DFT results

[WC] Sc2Co3Pt (R-3m): density of states within about 0.2 eV of the Fermi level = 0.820 states/eV per atom, spin polarisation near the Fermi level = -38.73 %, largest spin moment on one atom = 1.174 μB